First-principles data

According to optB88-vdW, CoNiV4Se8 (#2) has a density of states within about 0.4 eV of the Fermi level of 0.801 states/eV per atom.